Computed values

ZrPt2Se5Te in Cm by r²SCAN+D3(BJ) (remark: doubtful) => mean electron mass 1.54 m_e
HfSiC2 in P3m1 by DFT-r2SCAN => mean electron mass 0.35 m_e
InGaAl4P2As4 in Cm by DFT-PBEsol (remark: doubtful) => mean electron mass 0.32 m_e
MgBi2HfO6 in R3 by DFT-r2SCAN => mean electron mass 0.63 m_e
B3GaN4 in P3m1 by DFT-PBEsol (remark: doubtful) => mean electron mass 1.36 m_e
RbBiCl3F in Cm by DFT-r2SCAN (remark: doubtful) => mean electron mass 0.94 m_e
Ba2Sr2SbBr5 in Immm by r²SCAN+D3(BJ)-ATM => mean electron mass 0.46 m_e
MgLa2GeO6 in C2/m by DFT-r2SCAN => mean electron mass 0.76 m_e